Calculated properties

With DFT-PBEsol, we obtain for TiNbO4 (I-4m2) (+1.12% shear strain between [100] and [001]) a near-Fermi-level density of states (DOS, window half-width ≈ 0.2 eV) of 0.583 states/eV per atom, a degree of spin polarisation around EF of 53.47 %, a largest single-site spin moment (m_max) of 0.295 μ_B, an energy difference ΔE with respect to the unstrained lattice of 0.106 meV/atom and a shear stress of 0.251 GPa.
With SevenNet-0 (machine-learned potential), we obtain for ScGaN2 (P3m1) a modulus of rigidity (Hill average) of 50.82 GPa, a VRH-averaged elastic modulus E of 136.3 GPa, an elastic tensor component C11 of 214.6 GPa, an elastic tensor component C12 of 98.96 GPa, an elastic tensor component C13 of 113.6 GPa and an elastic tensor component C33 of 206.5 GPa.
With PBE+U, we obtain for Ca2YMn3O8 (P4/mmm) a largest single-site spin moment (m_max) of 4.070 μ_B.
With PBE+U, we obtain for Co2Cr3NiO8 (R-3m) a V/N of 10.6 Å3/atom.
Calculations on Pb3Hg2Te5 (C2/m, No. 12) (+2.4% (100) biaxial strain, out-of-plane dimension fixed) with MACE-MPA-0 (machine-learned potential) yield an energy difference ΔE with respect to the unstrained lattice of 9.412 meV/atom and a direction-averaged in-plane stress σip (positive for tension) of 1.775 GPa.
Calculations on PbSnO2Te (I4mm, No. 107) with DFT-PBE yield a near-Fermi-level density of states (DOS, window half-width ≈ 0.2 eV) of 0.328 states/eV per atom.
Calculations on Al2NP (P-6m2, No. 187) with DFT (LDA) yield a V/N of 15.7 Å3/atom.
With GW (G0W0 from PBE), we obtain for lonsdaleite (carbon) ((0001)-plane biaxial strain: -2%) a calculated Eg of 4.21 eV. Experiment gives unstrained C (phase not stated) a band gap of 5.47 eV (indirect).
Calculations on HfSnGe2O8 (Cmm2, No. 35) ((010)-plane biaxial strain: +2.4%) with DFT-PBEsol yield a maximum distance from O to its first-shell neighbors of 2.116 Å and a relative change in the (010) interplanar spacing of -0.696 %.
With PET-OMAD-S (machine-learned potential), we obtain for W2Si3 (Fmmm, No. 69) a formation energy of 0.20 eV per atom.
Calculations on In3B3N5P (P3m1, No. 156) with DFT (LDA) yield a near-Fermi-level density of states (DOS, window half-width ≈ 0.4 eV) of 0.173 states/eV per atom.
With DFT-PBEsol, we obtain for SnSiO4 (P2) (+0.8% biaxial strain in the (100) plane) a V/N of 14.1 Å3/atom.